First-principles data

According to isotropic Eliashberg theory in r²SCAN, Ti3Al in P63/mmc has an isotropic Eliashberg Tc of 0.0 K.

According to an index that was given by hand, XA-type Fe2CoSi (gap: HSE06, wavelength: 193, period: 100, width: 30, height: 150) (remark: with an index that was given by hand) has an ER of the wire-grid polarizer (WGP) at 193 nm of 21.8 dB, a TM transmittance of the wire-grid polarizer at 193 nm of 29 %, a film refractive index at 193 nm of 1.76 and an imaginary refractive index k of the film at 193 nm of 1.14.

At the r2SCAN meta-GGA level, Ca2Pd2Cu in Immm shows a shear elastic modulus of 29 GPa and a Young's modulus E of 78 GPa.

According to r2SCAN meta-GGA, Sc4GeTe3 in Pm-3m has an enthalpy of formation of -1.2 eV atom⁻¹.

At the DD-r²SCANH with spin-orbit coupling level, Mg2GaPN4 in Pmn2_1 shows a calculated band gap of 4.9 eV.

At the r2SCAN meta-GGA level, the (116) surface of GdPd5Al2 in I4/mmm shows a surface energy γ of 1.6 J m⁻².

According to the Boltzmann equation for a metal (on r²SCAN's electron-phonon coupling, with PBEsol's spin-orbit correction), LaGeBi in Cmcm has an electronic mean free path ℓ at room temperature from r²SCAN, with any spin–orbit coupling correction included of 8.0 nm, a phonon-limited electrical resistivity at room temperature of 34.24 μΩ-cm, a 300 K resistivity of 8-nm-wide square nanowires from r2SCAN, corrected for spin-orbit interaction where applicable of 45.1 μΩ-cm, a τ_Drude (300 K, r2SCAN, SOC-corrected where applicable) of 10.9 fs, a ρ_max/ρ_min over directions (r2SCAN, SOC-corrected where applicable) of 6.75 and a r2SCAN electron-phonon resistivity at room temperature in the lowest-resistivity direction, including any SOC correction of 22.09 μΩ-cm.

In the lab, GeF2 (P212121) shows a density of 3.64 g/cm³ (orthorhombic, 298 K) and a cohesive energy of 4.19 eV per atom (heats of formation). At the r²SCAN+rVV10 level, germanium(II) fluoride in P2_12_12_1 shows a ρ_calc of 4.02 g/cm3, an E_hull (compound itself excluded from the hull) of 21 meV/atom and a cohesion energy of 4.15 eV atom⁻¹.

At the DFT (PBEsol) level, Y6GaSi2 in P-62m shows a bulk modulus of 64 GPa.

At the r²SCAN+rVV10 level, the (100) surface of ordered InAs0.25P0.75 in Amm2 shows a surface energy γ of 0.8 J m⁻².

According to r2SCAN meta-GGA, the (102) surface of BaNd2ZnO5 in I4/mcm has a surface energy γ of 1.1 J m⁻².

In experiments on SnO2 (P42/mnm), the band gap is 3.5 eV (approximate). According to HSE06 hybrid DFT, rutile tin(IV) oxide has a calculated direct band gap of 2.84 eV.